DFT results

PET-OMat-S (machine-learned potential) run on SrMg3 (space group P63/mmc) finished: enthalpy of mixing ΔH_mix with respect to pure P63/mmc strontium and P63/mmc magnesium = -8.284 meV atom⁻¹